second transition state in the aqueous cleavage of the Ti-N bond of Ti(OH)3-NHTi(OH)3 (a cluster model of the oxidised surface of a nitride of Ti) by HO2⁻ (keeping its O-O bond), 3 further explicit waters, etchant at 1 mol/L, a path on which the metal first binds the new group; at this point: 2 H transfers by ωB97M-V/SMD//B3LYP-D4 => Ti-N Wiberg bond order (bond to the leaving group) 0.40, intrinsic atomic orbital charge on the central Ti 1.37 e, intrinsic atomic orbital charge on the leaving N -0.96 e
intermediate in the aqueous cleavage of the Ti-N bond of Ti(OH)3-NHTi(OH)3 (a cluster model of the oxidised surface of a nitride of Ti) by acetic acid, 3 further explicit waters, etchant at 1 mol/L, a path on which the metal first binds the new group; at this point: with the bond whole and a new group other than water on the metal by ωB97M-V/SMD//B3LYP-D4 => Ti-N Wiberg bond order (bond to the leaving group) 0.44, intrinsic atomic orbital charge on the central Ti 1.39 e, intrinsic atomic orbital charge on the leaving N -0.93 e
transition state in the aqueous cleavage of the Ti-N bond of Ti(NH2)3-NHTi(NH2)3 (a cluster model of a nitrogen-rich nitride of Ti) by HO2⁻ (keeping its O-O bond), 3 further explicit waters, etchant at 1 mol/L, direct path with no adduct; at this point: Ti-O forms and Ti-N breaks by ωB97M-V/SMD//B3LYP-D4 => Ti-N Wiberg bond order (bond to the leaving group) 0.14, intrinsic atomic orbital charge on the central Ti 1.28 e, intrinsic atomic orbital charge on the leaving N -1.00 e, Ti-O Wiberg bond order (forming bond) 0.56
second intermediate in the aqueous cleavage of the Ti-N bond of Ti(OH)3-NHTi(OH)3 (a cluster model of the oxidised surface of a nitride of Ti) by HF2⁻ with NH4⁺, 3 further explicit waters, etchant at 1 mol/L, its parts already together, a path on which the metal first binds the new group; at this point: with the bond whole and a new group other than water on the metal by ωB97M-V/SMD//B3LYP-D4 => Ti-N Wiberg bond order (bond to the leaving group) 0.39, intrinsic atomic orbital charge on the central Ti 1.54 e, intrinsic atomic orbital charge on the leaving N -0.96 e
first transition state in the aqueous cleavage of the Ti-N bond of Ti(NH2)3-NHTi(NH2)3 (a cluster model of a nitrogen-rich nitride of Ti) by H2O2 (keeping its O-O bond), 3 further explicit waters, etchant at 1 mol/L, a path on which the metal first binds the new group; at this point: Ti-O forms and H transfer by ωB97M-V/SMD//B3LYP-D4 => Ti-N Wiberg bond order (bond to the leaving group) 0.46, intrinsic atomic orbital charge on the central Ti 1.28 e, intrinsic atomic orbital charge on the leaving N -0.93 e, Ti-O Wiberg bond order (forming bond) 0.12
second intermediate in the aqueous cleavage of the Ti-N bond of Ti(OH)3-NHTi(OH)3 (a cluster model of the oxidised surface of a nitride of Ti) by HF2⁻, 3 further explicit waters, etchant at 1 mol/L, a path on which the metal first binds the new group; at this point: with the bond whole and a new group other than water on the metal by ωB97M-V/SMD//B3LYP-D4 => Ti-N Wiberg bond order (bond to the leaving group) 0.44, intrinsic atomic orbital charge on the central Ti 1.45 e, intrinsic atomic orbital charge on the leaving N -0.96 e
Ti(NH<sub>2</sub>)<sub>3</sub>–NHTi(NH<sub>2</sub>)<sub>3</sub> in aqueous solution, before any attack on the bond shown by the dash, its lowest tautomer has a proton moved by ωB97M-V/SMD//B3LYP-D4 => Ti-N Wiberg bond order (bond to the leaving group) 1.61, intrinsic atomic orbital charge on the central Ti 1.23 e, intrinsic atomic orbital charge on the leaving N -0.86 e, HOMO energy -8.664 eV, LUMO energy (may be a diffuse state) 0.564 eV
the first transition state in the aqueous cleavage of the Ti-N bond of Ti(OH)3-NH2 (a cluster model of the oxidised surface of a nitride of Ti) by H2O2 (keeping its O-O bond), 3 further explicit waters, etchant at 1 mol/L, a path on which the metal first binds the new group; at this point: Ti-O forms by ωB97M-V/SMD//B3LYP-D4 => Ti-N Wiberg bond order (bond to the leaving group) 0.35, intrinsic atomic orbital charge on the central Ti 1.39 e, intrinsic atomic orbital charge on the leaving N -0.79 e, Ti-O Wiberg bond order (forming bond) 0.04
third transition state in the aqueous cleavage of the Ti-N bond of Ti(OOH)(OH)2-NHTi(OH)3 (a cluster model of titanium nitride in peroxide) by HO2⁻ (keeping its O-O bond), 3 further explicit waters, etchant at 1 mol/L, a path on which the metal first binds the new group; at this point: Ti-O forms and H transfer by ωB97M-V/SMD//B3LYP-D4 => Ti-N Wiberg bond order (bond to the leaving group) 0.52, intrinsic atomic orbital charge on the central Ti 1.38 e, intrinsic atomic orbital charge on the leaving N -0.96 e, Ti-O Wiberg bond order (forming bond) 0.43
first transition state in the aqueous cleavage of the Ti-N bond of Ti(OH)3-NHTi(OH)3 (a cluster model of the oxidised surface of a nitride of Ti) by NH3, 3 further explicit waters, etchant at 1 mol/L, a path on which the metal first binds the new group; at this point: Ti-N forms by ωB97M-V/SMD//B3LYP-D4 => Ti-N Wiberg bond order (bond to the leaving group) 0.58, intrinsic atomic orbital charge on the central Ti 1.49 e, intrinsic atomic orbital charge on the leaving N -0.96 e, Ti-N Wiberg bond order (forming bond) 0.06
second intermediate in the aqueous cleavage of the Ti-N bond of Ti(OOH)(OH)2-NHTi(OH)3 (a cluster model of titanium nitride in peroxide) by H3PO4, 3 further explicit waters, etchant at 1 mol/L, a path on which the metal first binds the new group; at this point: with the bond whole and a new group other than water on the metal by ωB97M-V/SMD//B3LYP-D4 => Ti-N Wiberg bond order (bond to the leaving group) 0.52, intrinsic atomic orbital charge on the central Ti 1.48 e, intrinsic atomic orbital charge on the leaving N -0.93 e
second intermediate in the aqueous cleavage of the Ti-N bond of Ti(NH2)3-NHTi(NH2)3 (a cluster model of a nitrogen-rich nitride of Ti) by HF with H3O⁺, 3 further explicit waters, etchant at 1 mol/L, its parts already together, a path on which the metal first binds the new group; at this point: with the bond whole and a new group other than water on the metal by ωB97M-V/SMD//B3LYP-D4 => Ti-N Wiberg bond order (bond to the leaving group) 0.51, intrinsic atomic orbital charge on the central Ti 1.43 e, intrinsic atomic orbital charge on the leaving N -0.90 e
the first transition state in the aqueous cleavage of the Ti-N bond of Ti(OH)3-NHTi(OH)3 (a cluster model of the oxidised surface of a nitride of Ti) by HF2⁻ with NH4⁺, 3 further explicit waters, etchant at 1 mol/L, its parts already together, a path on which the metal first binds the new group; at this point: Ti-F forms and H transfer by ωB97M-V/SMD//B3LYP-D4 => Ti-N Wiberg bond order (bond to the leaving group) 0.46, intrinsic atomic orbital charge on the central Ti 1.40 e, intrinsic atomic orbital charge on the leaving N -0.94 e, Ti-F Wiberg bond order (forming bond) 0.30
intermediate in the aqueous cleavage of the Ti-N bond of Ti(OH)3-NHTi(OH)3 (a cluster model of the oxidised surface of a nitride of Ti) by F⁻, 3 further explicit waters, etchant at 1 mol/L, a path on which the metal first binds the new group; at this point: with the bond whole and a new group other than water on the metal by ωB97M-V/SMD//B3LYP-D4 => Ti-N Wiberg bond order (bond to the leaving group) 0.44, intrinsic atomic orbital charge on the central Ti 1.40 e, intrinsic atomic orbital charge on the leaving N -0.96 e, Ti-F Wiberg bond order (new bond) 0.54
intermediate in the aqueous cleavage of the Ti-N bond of Ti(OH)3-NH2 (a cluster model of the oxidised surface of a nitride of Ti) by HF with H3O⁺, 3 further explicit waters, etchant at 1 mol/L, its parts already together, a path on which the metal first binds the new group; at this point: with the bond whole and a new group other than water on the metal by ωB97M-V/SMD//B3LYP-D4 => Ti-N Wiberg bond order (bond to the leaving group) 0.39, intrinsic atomic orbital charge on the central Ti 1.43 e, intrinsic atomic orbital charge on the leaving N -0.79 e, Ti-F Wiberg bond order (new bond) 0.68